First-principles data

polar orthorhombic (Pca21) ZrO2 with Ti on 6.25% of the cation sites ((001) film at -1% biaxial strain, one quasi-random Zr30Ti2O64 cell, single domain, axis 1 the long one and 3 along the polarization as counted from fluorite) was studied in r2SCAN+rVV10 (remark: not checked against measurements), where its d33,f along the film normal equals -4.02 pm/V. Within r²SCAN, B3-type GaN with Sc at 45.8% cation-site occupancy (fully relaxed, single Ga₂₆Sc₂₂N₄₈ SQS) is found to have an a of 4.671 Å. The reaction O-H* + SiMe3(NMe2) → O-SiMe3* + HNMe2 (SiMe3(NMe2) = (dimethylamino)trimethylsilane) on amorphous SiO₂ with 4.1 OH/nm² (A = 1.45 nm², P = 10 Pa) was studied in transition-state theory on rev-vdW-DF2//r2SCAN+rVV10 (remark: this method missed its lab check on sticking probabilities; one patch of a glass that a learned potential made; the saddle may be that of another motion; the slab has a lower form), where its common logarithm of the net per-site reaction rate in s⁻¹ at 150 °C, competition from other reactions ignored equals 0.5, its common logarithm of the net per-site reaction rate in s⁻¹ at 250 °C, competition from other reactions ignored equals -0.2, its common logarithm of the net per-site reaction rate in s⁻¹ at 350 °C, competition from other reactions ignored equals -0.6 and its common logarithm of the net per-site reaction rate in s⁻¹ at 450 °C, competition from other reactions ignored equals -0.9. Within r2SCAN with HSE06 band edges, Se on As's site in CuAu-ordered GaAlAs2 (space group P-4m2) (an ordered alloy, with the pure elements as reservoirs) (remark: not checked against measurements) is found to have a ΔHf (EF = E_VBM + Eg/2) of -0.20 eV and a defect charge state q (EF at midgap) of 1 e.